C2H9N4O5P (space group P-1) by r2SCAN+rVV10 => stiffness matrix element C24 5.2 GPa, stiffness matrix element C25 4.5 GPa, stiffness matrix element C26 10.8 GPa, stiffness matrix element C34 4.9 GPa, stiffness matrix element C35 2.3 GPa, stiffness matrix element C36 0.4 GPa
Fe2Zr3 (space group P4/mmm) by r²SCAN => bulk elastic modulus 110 GPa
Y4FeAu (space group C2/c) by r²SCAN (remark: metallic, and in good metals electrons carry most of the heat) => ratio of bulk modulus to shear modulus 3.53, longitudinal speed of sound 3.22 km s⁻¹, transverse speed of sound 1.46 km s⁻¹, average sound velocity 1.65 km s⁻¹, θ_Debye 164 K, glass limit of κ_lat 0.38 W/(m K)
AlMgCaSr (space group F-43m) by r²SCAN => real permittivity ε′ at 633 nm -3.7, Im(ε) at 633 nm 21